DFT results

- grain boundary diffusion of Pt along the Σ5 (210)[001] symmetric tilt grain boundary in fcc Cu: r2SCAN meta-GGA (remark: this method missed its lab check) energy of substitutional Pt relative to the lowest-energy Pt configuration there 0.00 eV, energy of the Pt–vacancy complex on Cu sites above the most stable Pt configuration there 0.48 eV, Pt interstitial(cy) energy relative to the Pt ground-state configuration there 0.29 eV
- Y5Ir2 [C2/c], crystal structure from r²SCAN, cell edges b, c, a in order of increasing length: PBEsol + Boltzmann transport with a constant mean free path (remark: the same calculation in r2SCAN missed its lab check; a component's sign depends on the scattering that is assumed) directionally averaged low-field Hall coefficient R_0 at T = 295 K -2.56 ×10⁻¹⁰ m³/C